Within HSE06 on r²SCAN geometries, 90° Shockley partial dislocation with an Ta interstitial in Si (Fd$\bar{3}$m, no. 227) (Burgers vector 1/6⟨112⟩, line along ⟨110⟩, glide plane (111), core structure: glide set, with the double-period reconstruction, one defect per 15.4 Å of line) (remark: the same calculation in r2SCAN missed its lab check) is found to have a binding energy to the dislocation (positive if they attract, Fermi level 0.09 eV above the valence band) of 0.49 eV and a binding energy to the dislocation (positive if they attract, Fermi level 0.97 eV above the valence band) of 0.86 eV.
Cu3Au-type InMg$_{3}$ (r2SCAN-relaxed structure) was studied in hybrid DFT (HSE06), where its ballistic conductance per area (across the (001) plane) equals 0.789 ×10¹⁵ S/m², its ballistic conductance per area (across the (110) plane) equals 0.809 ×10¹⁵ S/m² and its ballistic conductance per area (across the (111) plane) equals 0.800 ×10¹⁵ S/m².
Within transition-state theory on rev-vdW-DF2//r²SCAN+rVV10, MoOF4 adsorbed on a full inhibitor layer of acetic acid (bound by AcOH → C2H3O2* + ½ H2; 5.6 per nm²) on bare TiN(100) (1.78 nm² cell, gas at 10 Pa) (remark: not checked against measurements; each molecule is taken to wait as the bound ion; its electronic state is in doubt; the adsorbed precursor is ionized, so this holds only at about one per cell; with estimated vibrations) is found to have a log10 of the equilibrium fractional coverage by the intact molecule, ignoring reactions (400 °C) of -4.8.
Within hybrid DFT (HSE06), a Se-for-O substitution (Se$_{O}$) in monoclinic HfO$_{2}$ (O site, CN = 3 (Hf), d$_{avg}$ = 2.08 Å, M = 0 μB (q = 0), 1 μB (q = -1)) is found to have a mass-weighted displacement ΔQ between the charge states (0/-1) of 2.34 amu^½ Å and a largest displacement of an atom between the charge states (0/-1) of 0.18 Å.
Within B3LYP-D4/C-PCM with no outer waters, [NiI(H$_{2}$O)$_{5}$]⁺ in aqueous solution (six-coordinate octahedral, total spin 1) is found to have a highest harmonic wavenumber of 3825 cm-1.
Within HSE06 ΔSCF, a Si atom (bonded to 4 C at 1.78 to 1.94 Å; 1.8 Å from the defect's centre; 1.3 Å into the 4H-SiC from the interface at the C face (000-1) of 4H-SiC) at a C dangling bond (backed by three Si) (charge -1; 0.8 Å into the 4H-SiC from the interface at the C face (000-1) of 4H-SiC) in a stack of SiO$_{2}$/4H-SiC (polar faces, model 2) (remark: atoms' shifts narrowly missed their lab check; one small model of the interface; the frozen core made Si's shifts 12% too large in test molecules) is found to have a core-level Si 2p binding-energy shift (relative to the same atom without the defect) of -1.01 eV.
Within HSE06 (relaxed in HSE06), F on O's site in amorphous In-Ga-Zn oxide (In:Ga:Zn = 5:1:3) (at an O site originally bonded to Zn at 1.99 Å, In at 2.08 Å, Zn at 2.12 Å, In at 2.19 Å) (remark: a learned potential made the glass; not checked against measurements; one site in one model; may include the glass's own relaxation) is found to have a transition level below conduction band (+1/-1) of -0.74 eV.
Within harmonic transition-state theory on rev-vdW-DF2, the reaction Mo(CH2CHCH2)Cp(CO)* → Mo(CH2CHCH2)(CO)* + (Cp)* on Mo(111) (remark: this method missed its lab check on barriers; DFT didn't follow the whole path) is found to have a log10 of the forward rate constant in s⁻¹ (200 °C) of 9.4, a log10 of the forward rate constant in s⁻¹ (300 °C) of 10.2, a log10 of the forward rate constant in s⁻¹ (400 °C) of 10.7 and a log10 of the backward rate constant in s⁻¹ (300 °C, per site at unit coverages) of 5.9.
Within r²SCAN-D4//rev-vdW-DF2, solid Ga(C9H11F6N2O)(Me)2 (C9H11F6N2O has SMILES CN(C)CCN=C(C=C([O-])C(F)(F)F)C(F)(F)F) (hypothetical P21/c molecular crystal with the packing of its In counterpart, primitive cell with Z = 4, disorder represented by an ordered model) (remark: the same calculation in rev-vdW-DF2 missed its lab check on differences between like compounds; melting and decomposition are ignored; this method overstates metal-organics' vapor pressures, on average over tenfold) is found to have a log10 of the vapor pressure in Pa (25 °C) of 0.3, a log10 of the vapor pressure in Pa (75 °C) of 2.7, a log10 of the vapor pressure in Pa (125 °C) of 4.4 and a sublimation temperature at a vapor pressure of 1 Torr of 336 K.
Within DFT (r2SCAN), an extra La atom in amorphous SiO2 with one OH group to six Si (charge +1, Fermi level at mid-gap, mean over cells' lowest sites) (remark: not checked against measurements; the glass is a bond-switching model) is found to have a solution energy (against bulk La) of -4.26 eV and a solution energy (against a free La atom) of -8.19 eV.
The reaction GeH4(g) + H* → GeH3* + H2(g) (exchange with a surface group; the molecule's H atom bonds to the surface group's H atom, and the rest of the molecule stays on the surface) at a surface Ga atom on H-covered (0001) surface of GaN (H coverage of 3/4 monolayer, surface supercell of 1.05 nm²) was studied in transition-state theory on rev-vdW-DF2//r²SCAN+rVV10 (remark: not checked against measurements), where its log10 of the rate of crossing the barrier in s⁻¹ (from the gas at 1 Torr, per free site, 700 °C) equals -0.6, its log10 of the rate of crossing the barrier in s⁻¹ (from the gas at 1 Torr, per free site, 900 °C) equals 0.2, its log10 of the rate of crossing the barrier in s⁻¹ (from the gas at 1 Torr, per free site, 1100 °C) equals 0.8, its log10 of the rate constant of crossing the barrier in s⁻¹ (from the adsorbed state, 700 °C) equals 5.5, its log10 of the rate constant of crossing the barrier in s⁻¹ (from the adsorbed state, 900 °C) equals 6.7 and its log10 of the rate constant of crossing the barrier in s⁻¹ (from the adsorbed state, 1100 °C) equals 7.5.
MoP (P$\bar{6}$m2, no. 187) (WC-type crystal, [2$\bar{1}$$\bar{1}$0] tensile test, cell otherwise free to relax) was studied in DFT (r2SCAN), where its stiffness of the softest long-wavelength acoustic wave (at 12.5% tensile strain) equals 44.2 GPa.
Within RPBE//rev-vdW-DF2, SiClF$_{3}$ on the Ru/Si-terminated CsCl-type RuSi(110) surface (remark: the same calculation in rev-vdW-DF2 missed its lab check) is found to have an adsorption energy (negative if bound) of 0.17 eV and a formation energy (against HF(g), SiH4(g), HCl(g) and H2(g)) of -3.99 eV.
Within RPBE//r²SCAN+rVV10, the reaction Al* + TaCl5(g) → [1 Ta in Al's place, with 2 Cl adsorbed]* + AlCl3(g) at a top Al atom (originally bonded to 3 O) on clean α-Al$_{2}$O$_{3}$(0001) surface (simulation cell with a 1.37 nm² cross-section parallel to the surface) (remark: not checked against measurements) is found to have a reaction energy of the conversion of -2.12 eV.
Within rev-vdW-DF2//r²SCAN+rVV10, initially bare Cu(110), after adsorbing 8.4 Cl per nm² (0.72 nm² cell) (remark: r2SCAN+rVV10 missed its lab check on level shifts) is found to have a work function of 6.10 eV and a change in work function from the unmodified surface of 1.37 eV.
Within rev-vdW-DF2//r²SCAN+rVV10, the etch step *Al + *NH2 + HCl(g) → *Al-Cl + NH3(g) (HCl turning NH2 into NH3) on AlN(0001) with 75% of the top-layer Al atoms terminated by NH$_{2}$ and 25% by NH$_{3}$ (computational cell spanning 1.00 nm² in the surface plane) (remark: not checked against measurements; a better way to the gas may need less; other bonds change too; the polar slab has an unscreened field) is found to have a desorption energy of the gaseous product of 1.93 eV.
A Zn atom (bonded to 4 O; 3.72 Å from the defect) at an O vacancy holding one H (charge +1; as H on metal; the missing O was bonded to 1 Ga and 2 Zn; nearest metals Ga at 1.5 Å, Zn at 2.0 Å, Zn at 2.6 Å, Ga at 2.9 Å and Ga at 2.9 Å) in InGaZnO$_{4}$ (amorphous, quench rate = 3 K/ps) was studied in LAK on r²SCAN geometries (remark: such values missed their lab check; a learned potential made the glass; includes a lasting rearrangement of the glass), where its quadrupole coupling C_Q of ⁶⁷Zn equals 27.2 MHz.
An H atom (neighbours Zn at 1.56 Å (which has 3 O); nearest O at 2.62 and 2.67 Å) at interstitial H (charge -1; as H on metal; nearest metals Zn at 1.6 Å, Ga at 2.4 Å, Zn at 2.8 Å, Zn at 2.9 Å and Zn at 3.0 Å) in amorphous indium gallium zinc oxide with an atomic ratio of In:Ga:Zn = 1:3:6 was studied in LAK on r²SCAN geometries (remark: such values missed their lab check, which had only other elements; a learned potential made the glass; usually not the lowest form at this charge), where its quadrupole coupling C_Q of ²H equals 0.074 MHz and its field-gradient asymmetry η equals 0.02.
Within PBE0-D3(BJ)//ωB97X-D3(BJ), the gas-phase dissociation InCl3(PMe3) → InCl3 + PMe3 (remark: not checked against measurements) is found to have a bond dissociation energy at 0 K of 1.59 eV.
The reaction O-MoCl4* + NH3 → O-MoCl3(NH2)* + HCl (co-reactant's ligand exchange; following O-H* + MoCl5 → O-MoCl4* + HCl; the grafted Mo is bonded to one O of the surface) on α-cristobalite SiO$_{2}$(101) surface with a single-silanol density of 4.9 nm⁻² (cell cross-section 1.63 nm² parallel to the surface) was studied in transition-state theory on r²SCAN+rVV10 (remark: this method missed its lab check on barriers; the products lie above the transition state), where its log10 of the rate of crossing the barrier in s⁻¹ (from the gas at 1 Torr, per free site, 400 °C) equals 2.7, its log10 of the rate constant of crossing the barrier in s⁻¹ (from the adsorbed state, 100 °C) equals -5.2, its log10 of the rate constant of crossing the barrier in s⁻¹ (from the adsorbed state, 200 °C) equals -1.1, its log10 of the rate constant of crossing the barrier in s⁻¹ (from the adsorbed state, 300 °C) equals 1.5 and its log10 of the rate constant of crossing the barrier in s⁻¹ (from the adsorbed state, 400 °C) equals 3.4.
A Ti interstitial (Ti$_{i}$) in rhombohedral MoS$_{2}$ was studied in DD-RSH-CAM, where its distance from the Ti atom to its nearest neighbour, S (charge +2) equals 2.44 Å, its distance from the Ti atom to its nearest neighbour, S (charge +1) equals 2.43 Å and its distance from the Ti atom to its nearest neighbour, S (charge 0) equals 2.43 Å.
MoO(OH)$_{3}$(H$_{2}$O) + HF = MoOF(OH)$_{2}$(H$_{2}$O)$_{2}$ (aqueous) was studied in ωB97M-V/C-PCM//B3LYP-D4 with no outer waters (remark: not checked against measurements, and ωB97M-V/SMD's mean absolute error on binding constants is 8.1 log units), where its log10 of the equilibrium constant at 25 °C equals 6.6.
The reaction O-H* + WCl5 → O-WCl4* + HCl on Cu$_{2}$O(100) surface bearing 5.6 bridging OH groups per nm², representing the native oxide of copper (1.43 nm² supercell, gas pressure 10 Pa) was studied in transition-state theory on HSE06-D3(BJ)//r²SCAN+rVV10 (remark: not checked against measurements; a lower, reacted state exists; with estimated vibrations), where its Arrhenius activation energy of desorption of the gaseous product (250 °C) equals 0.26 eV and its log10 of the rate constant of desorption of the gaseous product in s⁻¹ (250 °C) equals 12.3.
the gas-phase dissociative ionization e⁻ + Mo(NtBu)(NMe2) → Mo(NtBu)⁺ + NMe2 + 2 e⁻ was studied in B2GP-PLYP-D3(BJ)//ωB97X-D3(BJ) (remark: not checked against measurements; spin-contaminated), where its thermochemical threshold energy at 0 K equals 9.68 eV.